Compound, Symmetry, Method, Remark, Result
ordered In₀.₅Ga₀.₅S, No. 156, rVV10, -, E_form -0.65 eV/atom
SnZrI6, R-3, PBEsol, doubtful, "relative permittivity ε_r (electronic contribution, averaged over directions) 9.135; direction-averaged n(0) 3.022"